[r²SCAN] Li2MnPuSe4 in P2/m, monoclinic: modulus of the Mn atomic spin moment with SO coupling = 4.38 Bohr magnetons, modulus of the Pu atomic spin moment with SO coupling = 4.12 Bohr magnetons, total spin moment (SOC included) = 8.86 μB per formula unit
[r²SCAN] ZrTa2Mn9 in R-3m, rhombohedral: modulus of the Ta atomic spin moment with SO coupling = 0.19 Bohr magnetons
[r²SCAN] Gd3Au4Al2 in C2/m, monoclinic: modulus of the Gd atomic spin moment with SO coupling = 7.08 Bohr magnetons
[r2SCAN+U] UMoO5 in Pcca, orthorhombic: modulus of the U atomic spin moment with SO coupling = 0.82 Bohr magnetons, modulus of the Mo atomic spin moment with SO coupling = 0.40 Bohr magnetons
[r²SCAN] Ba2PuO3N in Immm, orthorhombic: modulus of the Pu atomic spin moment with SO coupling = 2.62 Bohr magnetons
[r2SCAN+U] KPb2MoF8 in P2/m, monoclinic: modulus of the Mo atomic spin moment with SO coupling = 1.77 Bohr magnetons
[r2SCAN+U] K2BiPuO6 in Fm-3m, cubic: modulus of the Pu atomic spin moment with SO coupling = 1.32 Bohr magnetons
[r2SCAN+U] FrTiVF6 in Imma, orthorhombic: modulus of the Ti atomic spin moment with SO coupling = 0.75 Bohr magnetons, modulus of the V atomic spin moment with SO coupling = 2.24 Bohr magnetons, total spin moment (SOC included) = 4.00 μB per formula unit
[r²SCAN] NaNp5S8 in I-4: modulus of the Np atomic spin moment with SO coupling = 3.51 Bohr magnetons
[r²SCAN] FePt2Au in P4/mmm, tetragonal: modulus of the Fe atomic spin moment with SO coupling = 3.41 Bohr magnetons, modulus of the Pt atomic spin moment with SO coupling = 0.36 Bohr magnetons, total spin moment (SOC included) = 4.03 μB per formula unit
[r2SCAN+U] MnAmTeO6 in C2/c, monoclinic: modulus of the Mn atomic spin moment with SO coupling = 3.43 Bohr magnetons, modulus of the Am atomic spin moment with SO coupling = 5.22 Bohr magnetons, total spin moment (SOC included) = 9.85 μB per formula unit
[r2SCAN+rVV10] LiBa3US6 in R-3c, rhombohedral: modulus of the U atomic spin moment with SO coupling = 1.07 Bohr magnetons
[r²SCAN] Hf3Co2Zn3 in P-62m, hexagonal: modulus of the Co atomic spin moment with SO coupling = 0.75 Bohr magnetons
[r²SCAN] MnFe2Sn3 in Cmmm: modulus of the Mn atomic spin moment with SO coupling = 3.22 Bohr magnetons, modulus of the Fe atomic spin moment with SO coupling = 2.50 Bohr magnetons, total spin moment (SOC included) = 7.43 μB per formula unit
[r²SCAN] Na4BiPu3S8 in R-3m, rhombohedral: modulus of the Pu atomic spin moment with SO coupling = 4.57 Bohr magnetons, total spin moment (SOC included) = 14.55 μB per formula unit
[r²SCAN] U2PH2Se in P-3m1, trigonal: modulus of the U atomic spin moment with SO coupling = 1.78 Bohr magnetons